First-principles data

RPBE + Boltzmann transport with electron-phonon scattering run on Rh₃Hf (space group Pm3̄m) (remark: the same calculation in r2SCAN missed its lab check) finished: phonon-limited resistivity at 295 K = 13.3 μΩ cm, electron mean free path at 295 K, as ρλ over the phonon-limited resistivity = 5.56 nm
HISS run on vacant O site near the amorphous HfO₂/monolayer WSe₂ interface, molecular O₂ reference state, Fermi level at E_v of the WSe₂ monolayer, site bonded to 3 Hf lying 6.3 Å into amorphous HfO₂ from interface 2 (remark: one site in one model; not checked against measurements) finished: formation energy (charge +1) = 5.58 eV, formation energy (charge 0) = 6.99 eV
r²SCAN on r²SCAN+rVV10 geometries run on bond-switching model of amorphous SiO₂ at normal density, reaction Si-O + H2O → Si-OH + H-O of one molecule with one Si-O bond, single 1.63 Å bond picked for low TS energy, attacked Si 4-fold coordinated by O, leaving O 2-fold coordinated by Si, bond angle at that O 130° (remark: barely checked against measurements; the glass is a bond-switching model; probably about 0.2 eV too low, to judge by coupled cluster on molecules) finished: transition-state energy (relative to the free gas and the empty glass) = 0.53 eV, activation barrier (from the molecule's lowest state beside the bond) = 0.64 eV
binary-encounter-Bethe (BEB) theory on Hartree-Fock orbitals with an ωB97M-V threshold run on gaseous RhCp(CO)(N2), name: carbonyl(cyclopentadienyl)(dinitrogen)rhodium (remark: not checked against measurements; Hartree-Fock's electronic state may differ from DFT's) finished: peak total electron-impact ionization cross section = 21.0 Å², electron energy at the peak of the ionization cross section = 82 eV
PBEsol ΔSCF on r²SCAN+rVV10 geometries run on Mo(110), with half a layer of O in threefold hollows (2×1), Cl atom (in Cl3Hf; bonded to Hf, and to 2 Mo of the surface) of the adsorbed product of the step HfCl4 → HfCl3* + Cl*, coverage 0.89 per nm² (remark: not checked against measurements; the product may have lower forms) finished: core-level Cl 2p3/2 binding-energy shift (relative to Cl bonded to Hf in gaseous HfCl4, after adding the adsorbate-free surface's work function) = -2.13 eV
r2SCAN run on amorphous 3:1:1 indium-gallium-zinc oxide, In atom (neighbours O at 2.04, 2.21, 2.21, 2.23 and 2.29 Å; H at 1.90 Å; nearest metal In at 3.02 Å; 1.9 Å from the defect) at an O vacancy holding one H (charge 0; as H on metal; the missing O was bonded to 3 In; nearest metals In at 1.9 Å, In at 2.1 Å, In at 2.5 Å, Zn at 2.6 Å and In at 3.6 Å) (remark: a learned potential made the glass; this form is never the stable one in HSE06) finished: net s spin on the atom (in its PAW sphere) = 0.006 electrons, net p spin on the atom (in its PAW sphere) = 0.009 electrons, net d spin on the atom (in its PAW sphere) = 0.004 electrons
ωB97M-V//ωB97X-D3(BJ) run on the gas-phase dissociative electron attachment e⁻ + As(NH2)3 → As(NH2)2 + NH2⁻ (remark: not checked against measurements) finished: thermochemical threshold energy at 0 K = 2.32 eV
rev-vdW-DF2 run on elementary step cyclo[CH₂CH₂CH₂CH₂CHCH]* → cyclo[CH₂CH₂CH₂CHCHCH]* + H* on the Ir(211) surface (remark: this method missed its lab check) finished: activation barrier from the adsorbed reactant = 0.17 eV, energy of the transition state relative to the gas-phase reactant = -1.92 eV
RPBE//rev-vdW-DF2 run on the reaction SiBrI3* → SiBrI2* + I* on Si-terminated C54-TiSi2(111) finished: energy of the transition state relative to the gas-phase reactant = 0.65 eV
PBEsol on r²SCAN geometries run on TiC (space group Fm3̄m), Zn incorporated on the C sublattice (remark: not checked against measurements) finished: solution energy (against bulk Zn and diamond) = 3.31 eV
HSE06 on r²SCAN geometries run on amorphous 1:1:4 indium-gallium-zinc oxide, In atom (bonded to 6 O; 3.35 Å from the defect) at interstitial H (charge -1; as a hydroxyl; nearest metals Zn at 2.4 Å, Zn at 2.4 Å, Ga at 3.1 Å, In at 3.4 Å and Ga at 3.4 Å) (remark: such values missed their lab check, which had only other elements; a learned potential made the glass; metals trap two of the electrons, and in HSE06 such forms are almost never as stable as charge +1) finished: quadrupole coupling C_Q of ¹¹⁵In = -180 MHz
r2SCAN run on one N atom replacing one O atom in amorphous Ga-Zn oxide (Ga:Zn atomic ratio 1:2), charge 0, with N bonded to Zn at 1.88 Å, Ga at 1.94 Å, Zn at 1.99 Å (remark: a learned potential made the glass) finished: Bader charge of that N = -1.13 e
PBEsol on r²SCAN geometries run on Ru(0001)/a-HfO₂/Ru(0001), O vacancy (3.3 Å into the amorphous HfO2 from the electrode's outer plane; nearest its centre are O at 2.2 Å, Hf at 2.3 Å and O at 2.4 Å) in a stack (remark: atoms' shifts narrowly missed their lab check; one small model of the interface; the stack has a lower, rebuilt form) finished: initial-state O 1s binding-energy shift caused by the defect (one atom 3.1 Å from the defect's centre) = -0.16 eV, initial-state O 1s binding-energy shift caused by the defect (one atom 3.2 Å from the defect's centre) = 0.14 eV, initial-state O 1s binding-energy shift caused by the defect (one atom 3.3 Å from the defect's centre, the lower in value of 2 sorts there) = -0.03 eV, initial-state O 1s binding-energy shift caused by the defect (one atom 3.3 Å from the defect's centre, the higher in value of 2 sorts there) = 0.18 eV, initial-state O 1s binding-energy shift caused by the defect (mean over 2 atoms 3.4 Å from the defect's centre) = 0.15 eV, initial-state O 1s binding-energy shift caused by the defect (one atom 3.5 Å from the defect's centre) = 0.11 eV
ωB97M-V/SMD//B3LYP-D4 run on first transition state in the aqueous cleavage of the Si-N bond of Si(OH)3-NHSi(OH)3 (a cluster model of silicon nitride) by HF with H3O⁺, 3 further explicit waters, etchant at 1 mol/L, its parts already together, associative path; at this point: Si-F forms and 2 H transfers finished: Si-N Wiberg bond order (bond to the leaving group) = 0.49, intrinsic atomic orbital charge on the central Si = 1.90 e, intrinsic atomic orbital charge on the leaving N = -0.97 e, Si-F Wiberg bond order (forming bond) = 0.20
r2SCAN run on Cd₇Sc (space group Cmcm), r2SCAN-relaxed structure, a < c < b finished: product ρλ of resistivity and mean free path (constant mean free path, along a) = 18.2 ×10⁻¹⁶ Ω m², product ρλ of resistivity and mean free path (constant mean free path, along b) = 16.6 ×10⁻¹⁶ Ω m², product ρλ of resistivity and mean free path (constant mean free path, along c) = 17.0 ×10⁻¹⁶ Ω m², product ρλ of resistivity and mean free path (constant mean free path, from the conductivity's mean over directions) = 17.2 ×10⁻¹⁶ Ω m²
transition-state theory on r²SCAN+rVV10 run on amorphous SiBCN with 8% H (modelled as Si28B24N54C8H10), reaction Si-C + H2O → Si-OH + H-C of one molecule with one Si-C bond, at one 1.93 Å bond picked for a low transition state, with the attacked Si bonded to 3 N and 1 C, and the leaving C to 2 B and 2 Si at angles of 95°, 112° and 129° to the bond (remark: not checked against measurements; the glass is a bond-switching model; other bonds change too; this glass's gap and easiest reactions may be those of defects; a higher saddle may lie on the way; no tunnelling or back reaction) finished: log10 of the rate constant in s⁻¹ (once the molecule is beside the bond, 400 °C) = 9.7, log10 of the rate per bond in s⁻¹ (in equilibrium with the gas at 1 bar, 400 °C) = 6.0, log10 of the rate constant in s⁻¹ (once the molecule is beside the bond, 900 °C) = 10.9, log10 of the rate per bond in s⁻¹ (in equilibrium with the gas at 1 bar, 900 °C) = 5.2